Relaxed structures from a DFT study of the aqueous equilibrium [Hf(C2H3O2)(OH)(H2O)4]²⁺ + C2H4O2 ⇌ [Hf(C2H3O2)2(H2O)4]²⁺ + H2O; ligand, in any protonation state: acetate

They can include metastable forms and fragments. Learned potentials proposed many of the starting structures.

A dissolved species (4 C, 16 H, 1 Hf and 9 O atoms, charge +2, singlet), relaxed in B3LYP-D4 in a continuum of water:
30
pbc="F F F"
Hf -0.354 -0.287 0.611
O 1.404 -0.16 -0.496
C 2.059 -0.755 -1.451
C 3.238 -0.005 -1.998
O 1.729 -1.874 -1.88
H 3.756 -0.587 -2.769
H 3.927 0.238 -1.174
H 2.886 0.95 -2.419
O -1.217 0.321 -1.396
C -1.31 1.536 -1.039
C -1.779 2.611 -1.953
O -0.939 1.787 0.164
H -0.886 3.095 -2.384
H -2.382 2.192 -2.768
H -2.339 3.372 -1.393
O 1.201 0.797 1.847
O -1.372 0.489 2.518
O 0.288 -1.824 2.1
O -2.435 -1.076 0.768
O -0.434 -2.176 -0.542
H 0.397 -2.261 -1.118
H 0.522 -1.569 3.009
H -1.245 0.022 3.362
H 2.126 0.684 1.567
H -2.887 -1.453 -0.006
H -0.128 -2.702 2.146
H -0.624 -3.034 -0.129
H 1.186 0.814 2.818
H -1.298 1.439 2.712
H -3.09 -0.586 1.293

A dissolved species (4 C, 18 H, 1 Hf and 10 O atoms, charge +2, singlet), relaxed in B3LYP-D4 in a continuum of water:
33
pbc="F F F"
Hf -0.597 0.247 0.272
O 1.396 0.827 0.548
C 2.188 1.842 0.376
C 3.658 1.544 0.462
O 1.761 2.989 0.155
H 4.255 2.458 0.353
H 3.922 0.826 -0.33
H 3.875 1.06 1.426
O -0.064 -1.503 -0.751
C 0.15 -2.021 -1.922
C 0.398 -3.502 -1.943
O 0.152 -1.338 -2.962
H -0.465 -4.018 -1.493
H 1.275 -3.729 -1.316
H 0.562 -3.864 -2.964
O -2.117 -1.417 0.839
O 0.322 -0.968 1.975
O -0.098 0.933 -1.797
O -1.61 0.973 2.173
O -0.764 2.502 0.137
O -2.595 0.641 -0.661
H -1.811 -2.32 0.651
H -2.557 -1.442 1.705
H 1.083 -0.575 2.434
H -0.21 -1.438 2.638
H -0.611 1.648 -2.204
H -0.029 0.159 -2.442
H -1.697 0.389 2.945
H -2.444 1.47 2.11
H -1.273 3.005 0.791
H 0.177 2.879 0.135
H -2.826 1.507 -1.035
H -3.404 0.237 -0.307

A dissolved species (4 C, 18 H, 1 Hf and 10 O atoms, charge +2, singlet), relaxed in B3LYP-D4 in a continuum of water:
33
pbc="F F F"
Hf 0.044 -0.242 -0.344
O 0.05 1.981 -0.212
C -0.809 2.859 -0.466
C -0.489 4.308 -0.326
O -1.994 2.555 -0.888
H 0.31 4.455 0.411
H -1.387 4.882 -0.063
H -0.13 4.663 -1.308
O 0.069 -2.053 0.739
C 0.482 -2.529 1.871
C 0.029 -3.923 2.201
O 1.211 -1.877 2.645
H 0.325 -4.605 1.389
H -1.071 -3.937 2.254
H 0.453 -4.264 3.154
O -1.88 0.033 -1.032
O -0.129 -1.967 -1.833
O 0.454 0.547 -2.489
O -1.331 0.175 1.468
O 1.432 0.328 1.336
O 2.182 -0.755 -0.887
H -2.077 1.519 -0.996
H -2.107 -0.316 -1.907
H 0.235 -2.824 -1.555
H 0.162 -1.809 -2.746
H 1.289 1.025 -2.625
H -0.244 1.113 -2.859
H -2.197 0.553 1.242
H -1.003 0.673 2.234
H 1.277 1.153 1.822
H 1.458 -0.44 1.997
H 2.908 -0.286 -0.445
H 2.478 -0.995 -1.78

A dissolved species (4 C, 14 H, 1 Hf and 8 O atoms, charge +2, singlet), relaxed in B3LYP-D4 in a continuum of water:
27
pbc="F F F"
Hf -0.495 0.035 0.308
O 1.627 0.365 -0.213
C 1.875 1.035 0.848
C 3.237 1.54 1.162
O 0.881 1.206 1.628
H 3.188 2.387 1.857
H 3.767 1.809 0.238
H 3.791 0.717 1.646
O -0.096 -1.743 -0.954
C -0.247 -1.099 -2.049
C -0.086 -1.745 -3.378
O -0.579 0.125 -1.919
H 0.244 -1.012 -4.125
H 0.609 -2.592 -3.314
H -1.075 -2.128 -3.682
O -1.672 0.625 2.12
O -1.19 2.048 -0.22
O 0.033 -1.594 1.683
O -2.561 -0.784 0.078
H -2.336 0.031 2.51
H -1.202 1.056 2.854
H -1.263 2.777 0.419
H -1.084 2.428 -1.109
H 0.55 -2.366 1.394
H 0.206 -1.449 2.629
H -3.333 -0.196 0.158
H -2.789 -1.474 -0.567

A dissolved species with 12 outer waters (4 C, 38 H, 1 Hf and 20 O atoms, charge +2, singlet), relaxed in B3LYP-D4 in a continuum of water:
63
pbc="F F F"
Hf 0.66 0.292 -0.848
O 2.572 1.073 -1.712
C 2.988 1.542 -0.598
C 4.314 2.209 -0.478
O 2.213 1.379 0.397
H 4.363 2.824 0.429
H 4.52 2.809 -1.375
H 5.083 1.42 -0.417
O 1.125 -1.229 -2.485
C 0.672 -0.494 -3.427
C 0.692 -0.945 -4.847
O 0.205 0.63 -3.071
H 0.302 -0.166 -5.513
H 1.722 -1.209 -5.128
H 0.083 -1.858 -4.936
O -0.22 0.547 1.132
O -0.266 2.251 -0.964
O 1.583 -1.378 0.161
O -1.252 -0.727 -1.083
H -1.094 0.181 1.455
H 0.309 0.846 1.922
H -0.973 2.543 -0.322
H -0.42 2.714 -1.837
H 1.49 -2.338 -0.105
H 1.747 -1.359 1.155
H -2.096 -0.234 -0.868
H -1.345 -1.681 -0.789
O 2.075 -1.348 2.74
H 1.765 -0.473 3.075
H 1.546 -2.006 3.217
O -0.529 3.266 -3.408
H -1.433 3.47 -3.693
H -0.35 2.366 -3.745
O -2.552 -0.307 2.038
H -3.097 -0.19 1.232
H -2.49 -1.283 2.206
O -2.246 -2.983 2.312
H -1.903 -3.165 1.404
H -1.516 -3.206 2.909
O -1.39 -3.252 -0.299
H -0.469 -3.61 -0.377
H -1.946 -3.824 -0.85
O -0.653 1.998 5.106
H -0.484 2.868 5.498
H -1.398 2.137 4.471
O -2.331 2.96 0.554
H -2.403 2.784 1.526
H -2.673 3.856 0.412
O 2.094 -3.766 -2.985
H 3.056 -3.749 -3.104
H 1.827 -2.821 -2.909
O 1.177 1.185 3.31
H 0.569 1.511 4.029
H 1.834 1.883 3.17
O -2.607 2.16 3.176
H -2.678 1.209 2.914
H -3.48 2.399 3.524
O 1.228 -3.939 -0.454
H 1.648 -4.595 0.123
H 1.616 -4.055 -1.362
O -3.426 0.63 -0.419
H -3.167 1.553 -0.181
H -4.194 0.694 -1.006

A dissolved species with 12 outer waters (4 C, 38 H, 1 Hf and 20 O atoms, charge +2, singlet), relaxed in B3LYP-D4 in a continuum of water:
63
pbc="F F F"
Hf 0.929 0.55 -0.627
O 2.901 1.426 -1.27
C 3.035 2.13 -0.217
C 4.234 2.977 0.034
O 2.084 2.048 0.63
H 3.923 3.949 0.442
H 4.824 3.106 -0.881
H 4.85 2.476 0.798
O 1.715 -1.08 -1.961
C 1.382 -0.482 -3.039
C 1.732 -1.028 -4.381
O 0.769 0.622 -2.894
H 2.707 -0.602 -4.671
H 1.827 -2.12 -4.343
H 0.986 -0.721 -5.126
O -0.247 0.761 1.21
O -0.112 2.397 -1.092
O 2.051 -0.794 0.661
O -0.881 -0.651 -0.921
H -1.022 0.214 1.516
H 0.119 1.236 1.996
H -0.514 2.919 -0.331
H -0.813 2.371 -1.811
H 2.107 -1.766 0.405
H 1.98 -0.747 1.655
H -1.764 -0.188 -0.81
H -0.99 -1.276 -1.714
O 1.129 1.963 3.194
H 1.704 2.349 2.504
H 0.848 2.691 3.769
O -1.248 3.715 0.89
H -1.664 4.541 0.599
H -1.991 3.14 1.191
O -1.182 -2.333 -2.874
H -1.978 -2.152 -3.396
H -1.356 -3.193 -2.411
O -0.656 -3.03 0.723
H -0.787 -2.149 0.318
H -0.613 -2.868 1.692
O -3.268 1.951 1.594
H -2.992 1.165 2.111
H -4.098 2.257 1.991
O -3.2 0.639 -0.808
H -3.993 0.092 -0.915
H -3.327 1.145 0.033
O -2.285 -0.564 2.279
H -2.769 -1.122 1.649
H -1.745 -1.191 2.82
O -1.487 -4.597 -1.378
H -1.286 -4.169 -0.515
H -2.396 -4.923 -1.295
O 1.955 -3.33 -0.044
H 1.953 -3.189 -1.005
H 0.996 -3.363 0.203
O -0.471 -2.249 3.385
H -0.538 -2.801 4.178
H 0.365 -1.729 3.473
O 1.787 -0.689 3.321
H 1.607 0.266 3.487
H 2.57 -0.913 3.846
O -2.122 2.202 -2.789
H -2.605 3.031 -2.924
H -2.669 1.679 -2.155

A dissolved species with 12 outer waters (4 C, 42 H, 1 Hf and 22 O atoms, charge +2, singlet), relaxed in B3LYP-D4 in a continuum of water:
69
pbc="F F F"
Hf -0.162 0.179 0.399
O -0.258 2.413 0.752
C -1.201 3.231 0.634
C -0.978 4.686 0.874
O -2.388 2.864 0.276
H -0.251 4.826 1.684
H -1.921 5.202 1.091
H -0.545 5.11 -0.048
O -0.005 -1.739 1.347
C 0.546 -2.28 2.373
C 0.056 -3.652 2.747
O 1.437 -1.706 3.043
H 0.094 -4.311 1.867
H -1 -3.576 3.053
H 0.647 -4.077 3.568
O -2.19 0.384 -0.154
O -0.3 -1.431 -1.174
O -0.068 1.231 -1.608
O -1.407 0.38 2.298
O 1.256 0.717 2.081
O 1.935 -0.113 -0.234
H -2.406 1.834 0.073
H -2.417 0.205 -1.078
H -0.055 -2.376 -0.964
H 0.05 -1.273 -2.085
H 0.767 1.601 -1.991
H -0.659 0.969 -2.357
H -2.39 0.31 2.296
H -1.107 0.895 3.086
H 0.9 1.269 2.814
H 1.505 -0.154 2.512
H 2.696 0.377 0.188
H 2.214 -0.313 -1.167
O 2.781 -0.468 -2.753
H 2.026 -0.875 -3.246
H 3.564 -1.008 -2.935
O 4.002 1.327 0.643
H 3.509 2.172 0.49
H 4.147 1.285 1.601
O 0.178 -4.041 -1.075
H -0.107 -4.134 -2.012
H 1.114 -4.294 -1.063
O -4.045 -0.059 1.764
H -3.575 0.05 0.902
H -4.64 0.704 1.825
O 0.487 -1.352 -3.838
H -0.218 -0.707 -4.059
H 0.09 -2.244 -3.957
O -2.705 -1.965 -2.595
H -2.057 -1.852 -1.869
H -3.557 -2.135 -2.165
O -0.083 1.621 4.265
H 0.206 0.905 4.887
H -0.251 2.417 4.789
O 2.242 2.199 -2.621
H 2.628 1.309 -2.801
H 2.191 2.653 -3.476
O -1.672 0.391 -3.644
H -2.212 0.99 -4.18
H -2.259 -0.348 -3.365
O 2.382 3.401 -0.091
H 1.525 3.132 0.289
H 2.348 3.068 -1.014
O -0.866 -3.773 -3.642
H -1.695 -3.305 -3.395
H -1.113 -4.431 -4.31
O 0.717 -0.627 5.555
H 1.031 -1.103 4.757
H 1.488 -0.583 6.142

A dissolved species with 12 outer waters (4 C, 42 H, 1 Hf and 22 O atoms, charge +2, singlet), relaxed in B3LYP-D4 in a continuum of water:
69
pbc="F F F"
Hf -0.779 0.069 0.216
O -0.411 2.313 -0.056
C -1.156 3.246 -0.438
C -0.621 4.631 -0.589
O -2.396 3.05 -0.743
H 0.111 4.839 0.203
H -1.429 5.372 -0.587
H -0.095 4.68 -1.557
O -0.869 -1.467 1.717
C -0.347 -1.76 2.852
C -1.039 -2.83 3.651
O 0.68 -1.189 3.292
H -1.203 -3.716 3.02
H -2.031 -2.454 3.95
H -0.462 -3.097 4.544
O -2.721 0.587 -0.447
O -1.47 -1.83 -0.746
O -0.463 0.469 -1.961
O -1.833 1.039 1.972
O 0.874 0.758 1.586
O 1.156 -0.968 -0.328
H -2.63 2.021 -0.652
H -2.989 0.206 -1.3
H -1.249 -2.712 -0.332
H -1.416 -1.972 -1.725
H 0.387 0.627 -2.432
H -1.21 0.412 -2.61
H -2.803 1.227 1.951
H -1.371 1.714 2.527
H 0.695 1.58 2.098
H 0.985 0.04 2.282
H 2.033 -0.524 -0.143
H 1.233 -1.349 -1.241
O 4.568 -0.109 -2.529
H 3.727 0.216 -2.915
H 4.673 -1.009 -2.876
O -4.504 1.15 1.516
H -4.093 0.897 0.655
H -4.901 2.02 1.36
O -1.158 -2.353 -3.404
H -1.318 -3.272 -3.667
H -0.178 -2.235 -3.379
O 0.355 0.744 5.324
H 1.163 0.824 5.854
H 0.519 -0.012 4.721
O 1.662 -3.469 0.951
H 1.533 -2.572 0.574
H 2.379 -3.857 0.427
O -2.619 -0.041 -3.426
H -2.249 -0.924 -3.651
H -2.815 0.393 -4.27
O -0.859 -4.241 0.229
H 0.085 -4.098 0.493
H -0.826 -4.875 -0.503
O 1.481 -1.806 -2.895
H 2.219 -2.405 -3.086
H 1.773 -0.917 -3.184
O -0.121 2.558 3.363
H -0.103 3.497 3.598
H 0.08 2.041 4.185
O 2.336 2.479 -0.916
H 2.811 1.773 -0.426
H 1.439 2.487 -0.527
O 3.554 0.147 -0.023
H 4.055 -0.042 -0.857
H 4.128 -0.102 0.716
O 1.983 0.974 -3.117
H 1.915 1.51 -3.922
H 2.147 1.615 -2.367
